At the LDA level, a neutral Ta-site vacancy (VTa) (next to 5 Al, 7 Cu, 3 Ta and 1 W) in Ta<sub>3</sub>WCu<sub>4</sub>Al<sub>4</sub> (space group Cm) (36-atom cell, μ<sub>i</sub> = μ<sub>i</sub>(pure element)) (remark: doubtful: it includes the strain energy of another functional's geometry) shows a formation energy of 4.08 eV.
At the PBEsol level, a neutral Cl-site vacancy (VCl) in H<sub>6</sub>CoN<sub>2</sub>Cl<sub>2</sub> (space group Imma) (44-atom host supercell) (remark: doubtful: the moment doesn't fit the electron count, so bands are partly filled on this k-mesh) shows a calculated gap between filled and empty levels of 0.000 eV.
According to r2SCAN+D3(BJ)-ATM, KHg<sub>2</sub>AlS<sub>4</sub> (space group I222) has a mean electron effective mass of 0.28 m_e.
According to WC, substitutional Cd on the Si site (CdSi) in ditantalum silicide (Ta<sub>2</sub>Si) (space group I4/mcm) (1 of 8 replaced) has a density of states within about 0.4 eV of the Fermi level of 0.606 states/eV per atom.
According to HSE06, substitutional Bi on the Ge site (BiGe) (site 1 of 2) in IrPd<sub>3</sub>Ge<sub>2</sub>Si<sub>2</sub> (space group Pm) (1 of 8 replaced) has a density of states within about 0.4 eV of the Fermi level of 0.211 states/eV per atom.
According to PBEsol+D3(BJ), the (11-20) surface of ordered Hg<sub>0.2</sub>Zn<sub>0.8</sub>S<sub>0.6</sub>Te<sub>0.4</sub> (space group R3m) (d<sub>slab</sub> = 4.1 Å) has an electron affinity of 3.09 eV.
At the PBEsol level, a neutral Zr-on-Pd antisite defect (ZrPd) (site 1 of 5) in ordered Zr<sub>0.25</sub>Ti<sub>0.75</sub>Pd<sub>3</sub> (space group P4/mmm) (32-atom cell, μ<sub>i</sub> = μ<sub>i</sub>(pure element)) shows a formation energy of 1.96 eV.
According to r2SCAN+SOC, substitutional S on the B site (SB) in Pt<sub>2</sub>B (space group P6<sub>3</sub>/mmc) (1 of 8 replaced) has a density of states within about 0.4 eV of the Fermi level of 0.428 states/eV per atom.
At the HSE06 level, substitutional Ag on the Hg site (AgHg) (site 2 of 2) in CuHgSeBr (space group Pmma) (1 of 8 replaced) (remark: doubtful: the run may have ended in a false, metastable or unconverged electronic or spin state) shows a calculated widest gap near the Fermi level of 1.350 eV and a calculated gap between filled and empty levels of 0.000 eV.
According to G0W0+BSE, a sheet of In4Se3S (space group Pm) (1 layer) has a binding energy of the lowest direct exciton of 0.548 eV.
According to HSEsol, YAlSi (space group I4<sub>1</sub>md) has a calculated band gap of 0.00 eV.
At the v2-sregTM level, the neutral H interstitial (H<sub>i</sub>) in Ca<sub>2</sub>MgAu<sub>3</sub>Al<sub>4</sub> (space group P-4m2) (30-atom host supercell) shows a density of states within about 0.4 eV of the Fermi level of 0.458 states/eV per atom.
At the MS-PBEl level, TaIrNi<sub>4</sub> (space group F-43m) shows a density of states within about 0.4 eV of the Fermi level of 0.979 states/eV per atom.
At the PBEsol level, a neutral Gd vacancy in GdH2O2Cl (space group P21/m) (24-atom cell) shows a mean outward shift of the defect site's first shell of neighbours of 0.330 Å and a largest shift of a host atom of 1.270 Å.
At the r2SCAN+SOC level, the (101) surface of PtAu4 (space group I4/m) (3.4 Å film) shows a calculated band gap of 0.00 eV.
At the r2SCAN level, Ta2RuCoNi4 (space group Cmmm) shows a density of states within about 0.4 eV of the Fermi level of 0.608 states/eV per atom, a shear modulus (Hill average) of 124.5 GPa, a Young's modulus (Hill average) of 321.2 GPa, an energy of mixing from Ta2RuCo5 and Ta2RuNi5 in the Cmmm structure of -10.86 meV/atom, a Poisson's ratio (Hill average) of 0.291 and a longitudinal speed of sound in a polycrystal of 5.764 km/s.